Simulation summary

Th diffusion along the Σ3(112)[1$\bar{1}$0] symmetric tilt GB in fcc Ir was studied in DFT (PBEsol) (remark: the same calculation in r2SCAN missed its lab check), where its E$_{seg}$ relative to the most stable bulk Ir site (negative = bound) equals -1.93 eV.